Relaxed structures from a DFT study of these cases:
- atomic P on the Si-terminated C49-TiSi2(021) surface; axes a < c < b, 1.2 P atoms/nm²
- subsurface interstitial P under the Si-terminated C49-TiSi2(021) surface; axes a < c < b, 1.2 P atoms/nm²
- inward diffusion of P at the Si-terminated C49-TiSi2(021) surface; axes a < c < b, 1.2 P atoms/nm²
- outward diffusion of P at the Si-terminated C49-TiSi2(021) surface; axes a < c < b, 1.2 P atoms/nm²
- the transition state for diffusion of P into the Si-terminated C49-TiSi2(021) surface; axes a < c < b, 1.2 P atoms/nm²

They can include metastable forms, forms that only their symmetry keeps from distorting, and reference structures, such as a clean host or a free molecule. Many lattices were held, and may come from another functional. Learned potentials proposed many of the starting structures, and made any amorphous part.

A slab (1 P, 48 Si and 24 Ti atoms), relaxed in rev-vdW-DF2 with the first 24 atoms held:
73
Lattice="9.3262 0 0 -3.2944 8.7249 0 0 0 25.3" pbc="T T F"
Si 5.663 0.383 5.5
Si 7.674 3.291 5.5
Si 0.358 6.2 5.5
Si 3.088 2.163 5.871
Si 5.099 5.072 5.871
Si -2.217 7.98 5.871
Ti 8.273 0.728 6.526
Ti 0.958 3.636 6.526
Ti 2.968 6.545 6.526
Ti 5.544 2.615 6.798
Ti -1.771 5.523 6.798
Ti 0.239 8.431 6.798
Si 1.403 1.179 7.454
Si 3.414 4.087 7.454
Si 5.425 6.996 7.454
Si 6.144 0.051 7.824
Si 8.154 2.959 7.824
Si 0.839 5.868 7.824
Si 4.296 1.328 8.66
Si 6.307 4.237 8.66
Si -1.009 7.145 8.66
Si 9.037 0.2 9.031
Si 1.721 3.109 9.031
Si 3.732 6.017 9.031
Ti 6.911 1.67 9.718
Ti -0.393 4.572 9.705
Ti 1.616 7.478 9.705
Ti 2.169 0.643 10.008
Ti 4.188 3.552 10.006
Ti 6.196 6.468 10.008
Si 0.041 2.113 10.636
Si 2.063 5.021 10.635
Si 4.07 7.941 10.637
Si 4.771 0.988 10.986
Si 6.792 3.912 10.986
Si -0.524 6.81 10.965
Si 2.929 2.257 11.836
Si 4.956 5.187 11.837
Si -2.343 8.067 11.887
Si 7.664 1.149 12.248
Si 0.357 4.04 12.244
Si 2.378 6.964 12.244
Ti -1.714 5.535 12.808
Ti 0.248 8.372 12.807
Ti 5.542 2.616 12.862
Ti 0.798 1.596 13.16
Ti 2.828 4.492 13.156
Ti 4.82 7.415 13.16
Si 5.983 0.164 13.844
Si 7.991 3.07 13.844
Si 0.712 5.955 13.831
Si 3.297 1.68 14.151
Si 5.625 5.046 14.152
Si -1.802 7.693 14.249
Si 8.957 0.255 15.027
P 4.428 3.385 14.998
Si 1.606 3.173 15.068
Si 3.631 6.101 15.068
Si -1.025 5.018 15.508
Si 0.975 7.911 15.508
Si 6.287 2.102 15.789
Ti 2.102 0.647 16.129
Ti 6.169 6.529 16.129
Ti -0.55 2.533 16.246
Ti 3.468 8.345 16.246
Ti 1.485 5.421 16.297
Si -0.586 6.853 17.094
Si 4.679 0.903 17.207
Si 6.84 4.029 17.207
Ti 4.216 3.534 17.347
Si 9.117 0.144 17.366
Si 1.712 2.989 17.437
Si 3.84 6.068 17.437

A slab (1 P, 48 Si and 24 Ti atoms), relaxed in rev-vdW-DF2 with the first 24 atoms held:
73
Lattice="9.3262 0 0 -3.2944 8.7249 0 0 0 25.3" pbc="T T F"
Si 5.663 0.383 5.5
Si 7.674 3.291 5.5
Si 0.358 6.2 5.5
Si 3.088 2.163 5.871
Si 5.099 5.072 5.871
Si -2.217 7.98 5.871
Ti 8.273 0.728 6.526
Ti 0.958 3.636 6.526
Ti 2.968 6.545 6.526
Ti 5.544 2.615 6.798
Ti -1.771 5.523 6.798
Ti 0.239 8.431 6.798
Si 1.403 1.179 7.454
Si 3.414 4.087 7.454
Si 5.425 6.996 7.454
Si 6.144 0.051 7.824
Si 8.154 2.959 7.824
Si 0.839 5.868 7.824
Si 4.296 1.328 8.66
Si 6.307 4.237 8.66
Si -1.009 7.145 8.66
Si 9.037 0.2 9.031
Si 1.721 3.109 9.031
Si 3.732 6.017 9.031
Ti 6.915 1.667 9.711
Ti -0.399 4.574 9.707
Ti 1.612 7.483 9.707
Ti 2.172 0.647 10.011
Ti 4.185 3.554 10.013
Ti 6.194 6.464 10.011
Si 0.043 2.115 10.629
Si 2.062 5.022 10.624
Si 4.069 7.937 10.629
Si 4.775 1.003 10.991
Si 6.78 3.903 10.991
Si -0.533 6.816 10.983
Si 2.943 2.262 11.866
Si 4.955 5.173 11.866
Si -2.361 8.08 11.873
Si 7.675 1.142 12.218
Si 0.372 4.051 12.198
Si 2.374 6.946 12.198
Ti -1.763 5.512 12.842
Ti 0.252 8.427 12.842
Ti 5.541 2.617 12.883
Ti 0.806 1.592 13.154
Ti 2.825 4.494 13.169
Ti 4.827 7.409 13.154
Si 5.986 0.12 13.798
Si 8.035 3.082 13.798
Si 0.703 5.961 13.798
Si 3.417 1.892 14.207
Si 5.469 4.86 14.207
Si -1.815 7.702 14.2
Si 1.595 3.172 15.044
Si 3.628 6.112 15.044
Si 8.959 0.253 15.054
P 6.346 2.06 15.219
Si -1.002 4.999 15.372
Si 1.001 7.896 15.372
Ti 2.096 0.65 16.027
Ti 4.197 3.546 16.035
Ti 6.164 6.535 16.028
Ti -0.625 2.512 16.266
Ti 1.479 5.425 16.271
Ti 3.461 8.422 16.266
Si -0.613 6.871 17.019
Si 4.317 0.584 17.321
Si 7.009 4.48 17.321
Si 9.188 0.096 17.403
Si 1.86 3 17.351
Si 3.882 5.925 17.351
Si 6.153 2.194 17.477

A slab (1 P, 48 Si and 24 Ti atoms), relaxed in rev-vdW-DF2 with the first 24 atoms held:
73
Lattice="9.3262 0 0 -3.2944 8.7249 0 0 0 25.3" pbc="T T F"
Si 5.663 0.383 5.5
Si 7.674 3.291 5.5
Si 0.358 6.2 5.5
Si 3.088 2.163 5.871
Si 5.099 5.072 5.871
Si -2.217 7.98 5.871
Ti 8.273 0.728 6.526
Ti 0.958 3.636 6.526
Ti 2.968 6.545 6.526
Ti 5.544 2.615 6.798
Ti -1.771 5.523 6.798
Ti 0.239 8.431 6.798
Si 1.403 1.179 7.454
Si 3.414 4.087 7.454
Si 5.425 6.996 7.454
Si 6.144 0.051 7.824
Si 8.154 2.959 7.824
Si 0.839 5.868 7.824
Si 4.296 1.328 8.66
Si 6.307 4.237 8.66
Si -1.009 7.145 8.66
Si 9.037 0.2 9.031
Si 1.721 3.109 9.031
Si 3.732 6.017 9.031
Ti 6.861 1.672 9.725
Ti 1.586 7.532 9.724
Ti -0.367 4.552 9.84
Ti 6.184 6.47 10.048
Ti 2.165 0.699 10.113
Ti 4.132 3.544 10.113
Si -0.193 1.925 10.656
Si 2.152 5.317 10.656
Si 4.062 7.937 10.688
Si 4.803 0.978 11.033
Si 6.725 3.92 11.021
Si -0.564 6.865 11.021
Si 1.603 3.19 11.258
Si 4.948 5.178 11.96
Si -2.369 8.084 11.96
Si 3.22 2.072 12.308
Si 7.614 1.136 12.352
Si 2.354 7.017 12.353
P 0.157 4.189 12.624
Ti -1.816 5.554 12.921
Ti 5.574 2.619 12.974
Ti 0.246 8.402 12.974
Ti 0.759 1.649 13.205
Ti 2.746 4.524 13.205
Ti 4.816 7.416 13.226
Si 6.005 0.147 13.985
Si 7.922 3.046 13.999
Si 0.675 6.054 13.999
Si 5.492 4.801 14.324
Si -1.825 7.708 14.324
Si 3.777 1.686 14.623
Si 8.942 0.277 15.092
Si 1.761 3.081 15.125
Si 3.626 6.078 15.092
Si -1.049 5.023 15.638
Si 6.289 2.101 15.719
Si 0.983 7.916 15.718
Ti 6.124 6.512 16.116
Ti 2.097 0.65 16.183
Ti 4.153 3.625 16.183
Ti -0.505 2.539 16.358
Ti 1.467 5.391 16.358
Ti 3.499 8.327 16.378
Si 6.687 4.006 17.199
Si -0.659 6.87 17.199
Si 4.669 1.07 17.252
Si 9.143 0.124 17.422
Si 3.84 5.944 17.422
Si 1.831 3.032 17.465

A slab (1 P, 48 Si and 24 Ti atoms), relaxed in rev-vdW-DF2 with the first 24 atoms held:
73
Lattice="9.3262 0 0 -3.2944 8.7249 0 0 0 25.3" pbc="T T F"
Si 5.663 0.383 5.5
Si 7.674 3.291 5.5
Si 0.358 6.2 5.5
Si 3.088 2.163 5.871
Si 5.099 5.072 5.871
Si -2.217 7.98 5.871
Ti 8.273 0.728 6.526
Ti 0.958 3.636 6.526
Ti 2.968 6.545 6.526
Ti 5.544 2.615 6.798
Ti -1.771 5.523 6.798
Ti 0.239 8.431 6.798
Si 1.403 1.179 7.454
Si 3.414 4.087 7.454
Si 5.425 6.996 7.454
Si 6.144 0.051 7.824
Si 8.154 2.959 7.824
Si 0.839 5.868 7.824
Si 4.296 1.328 8.66
Si 6.307 4.237 8.66
Si -1.009 7.145 8.66
Si 9.037 0.2 9.031
Si 1.721 3.109 9.031
Si 3.732 6.017 9.031
Ti -0.305 4.509 9.514
Ti 6.903 1.629 9.701
Ti 1.641 7.508 9.701
Ti 2.144 0.675 10.047
Ti 4.147 3.572 10.048
Ti 6.173 6.478 10.084
Si 0.017 2.103 10.671
Si 2.059 5.058 10.671
Si 4.049 7.946 10.713
Si 4.73 1.028 11.041
Si 6.51 3.708 11.006
Si -0.442 7.143 11.006
P -1.24 5.156 11.424
Si 2.909 2.286 11.975
Si 4.868 5.191 12.006
Si -2.411 8.153 12.006
Si 7.612 1.197 12.319
Si 2.295 6.997 12.319
Si 0.421 4.007 12.437
Ti 5.456 2.626 13.006
Ti 0.197 8.509 13.006
Ti 0.715 1.649 13.247
Ti 2.73 4.564 13.246
Ti 4.754 7.458 13.257
Ti -1.989 5.671 13.425
Si 5.942 0.19 13.945
Si 7.903 3.109 14.035
Si 0.608 6.048 14.034
Si 3.395 1.95 14.366
Si 5.291 4.782 14.406
Si -1.879 7.901 14.406
Si 8.833 0.36 15.143
Si 3.509 6.149 15.143
Si 1.526 3.242 15.152
Si 6.189 2.148 15.652
Si 0.902 7.991 15.652
Si -1.111 5.063 15.82
Ti 6.059 6.555 16.128
Ti 2.041 0.789 16.213
Ti 4.003 3.627 16.213
Ti 3.413 8.384 16.42
Ti -0.628 2.558 16.474
Ti 1.404 5.499 16.474
Si 4.619 1.103 17.224
Si 6.542 3.971 17.261
Si -0.681 7.015 17.259
Si 9.075 0.156 17.47
Si 1.739 3.094 17.489
Si 3.784 5.994 17.471

A slab (1 P, 48 Si and 24 Ti atoms), relaxed in rev-vdW-DF2 with the first 24 atoms held:
73
Lattice="9.3262 0 0 -3.2944 8.7249 0 0 0 25.3" pbc="T T F"
Si 5.663 0.383 5.5
Si 7.674 3.291 5.5
Si 0.358 6.2 5.5
Si 3.088 2.163 5.871
Si 5.099 5.072 5.871
Si -2.217 7.98 5.871
Ti 8.273 0.728 6.526
Ti 0.958 3.636 6.526
Ti 2.968 6.545 6.526
Ti 5.544 2.615 6.798
Ti -1.771 5.523 6.798
Ti 0.239 8.431 6.798
Si 1.403 1.179 7.454
Si 3.414 4.087 7.454
Si 5.425 6.996 7.454
Si 6.144 0.051 7.824
Si 8.154 2.959 7.824
Si 0.839 5.868 7.824
Si 4.296 1.328 8.66
Si 6.307 4.237 8.66
Si -1.009 7.145 8.66
Si 9.037 0.2 9.031
Si 1.721 3.109 9.031
Si 3.732 6.017 9.031
Ti -0.348 4.538 9.584
Ti 6.898 1.671 9.72
Ti 1.6 7.498 9.72
Ti 2.16 0.659 10.027
Ti 4.167 3.563 10.027
Ti 6.153 6.492 10.043
Si 0.018 2.034 10.624
Si 2.124 5.081 10.624
Si 4.034 7.957 10.7
Si 4.767 1.002 11.027
Si 6.611 3.902 10.992
Si -0.588 6.979 10.992
P -0.902 4.922 11.767
Si 2.975 2.242 11.975
Si 4.894 5.228 11.975
Si -2.435 8.116 11.976
Si 0.805 3.742 12.166
Si 7.601 1.223 12.296
Si 2.268 6.998 12.296
Ti 5.456 2.653 12.943
Ti 0.172 8.5 12.943
Ti 0.731 1.591 13.246
Ti 2.79 4.571 13.246
Ti -2.143 5.778 13.342
Ti 4.708 7.491 13.253
Si 5.916 0.209 13.91
Si 7.89 3.139 13.963
Si 0.577 6.052 13.963
Si 3.424 1.931 14.362
Si 5.259 4.779 14.408
Si -1.886 7.932 14.408
Si 8.806 0.376 15.134
Si 1.534 3.238 15.109
Si 3.486 6.17 15.134
Si 6.173 2.168 15.588
Si 0.879 8.001 15.588
Si -1.147 5.091 15.696
Ti 6.029 6.578 16.111
Ti 2.026 0.809 16.21
Ti 3.98 3.636 16.211
Ti -0.647 2.597 16.411
Ti 1.363 5.504 16.411
Ti 3.381 8.408 16.389
Si 4.603 1.116 17.176
Si 6.536 4.003 17.185
Si -0.71 7.013 17.185
Si 9.037 0.194 17.458
Si 1.699 3.123 17.455
Si 3.737 6.019 17.458

A slab (1 P, 48 Si and 24 Ti atoms), relaxed in rev-vdW-DF2 with the first 24 atoms held:
73
Lattice="9.3262 0 0 -3.2944 8.7249 0 0 0 25.3" pbc="T T F"
Si 5.663 0.383 5.5
Si 7.674 3.291 5.5
Si 0.358 6.2 5.5
Si 3.088 2.163 5.871
Si 5.099 5.072 5.871
Si -2.217 7.98 5.871
Ti 8.273 0.728 6.526
Ti 0.958 3.636 6.526
Ti 2.968 6.545 6.526
Ti 5.544 2.615 6.798
Ti -1.771 5.523 6.798
Ti 0.239 8.431 6.798
Si 1.403 1.179 7.454
Si 3.414 4.087 7.454
Si 5.425 6.996 7.454
Si 6.144 0.051 7.824
Si 8.154 2.959 7.824
Si 0.839 5.868 7.824
Si 4.296 1.328 8.66
Si 6.307 4.237 8.66
Si -1.009 7.145 8.66
Si 9.037 0.2 9.031
Si 1.721 3.109 9.031
Si 3.732 6.017 9.031
Ti 6.92 1.665 9.707
Ti -0.392 4.57 9.747
Ti 1.614 7.48 9.707
Ti 2.178 0.652 10.015
Ti 4.181 3.549 10.015
Ti 6.196 6.462 10.013
Si 0.047 2.103 10.62
Si 2.07 5.03 10.62
Si 4.074 7.929 10.63
Si 4.787 0.989 10.988
Si 6.75 3.896 10.974
Si -0.533 6.851 10.974
Si 2.987 2.234 11.894
Si 4.949 5.163 11.88
Si -2.355 8.088 11.88
Si 7.672 1.134 12.219
P 0.358 4.051 12.231
Si 2.376 6.964 12.219
Ti -1.743 5.503 12.795
Ti 5.542 2.609 12.856
Ti 0.244 8.435 12.856
Ti 0.822 1.625 13.139
Ti 2.791 4.474 13.139
Ti 4.835 7.403 13.143
Si 5.995 0.154 13.825
Si 7.979 3.029 13.789
Si 0.711 6.007 13.789
Si 5.505 4.79 14.212
Si -1.81 7.7 14.211
Si 3.491 1.885 14.264
Si 8.963 0.26 14.996
Si 3.65 6.065 14.996
Si 1.65 3.158 15.075
Si -1.012 4.998 15.311
Si 6.281 2.099 15.533
Si 0.982 7.924 15.533
Ti 6.169 6.482 16.013
Ti 2.119 0.673 16.089
Ti 4.14 3.597 16.089
Ti -0.54 2.54 16.178
Ti 1.454 5.425 16.177
Ti 3.495 8.33 16.257
Si 6.783 4.07 16.971
Si -0.684 6.759 16.971
Si 4.7 1.049 17.073
Si 9.126 0.139 17.325
Si 3.821 5.955 17.325
Si 1.779 3.069 17.476
Si -0.185 4.427 18.189
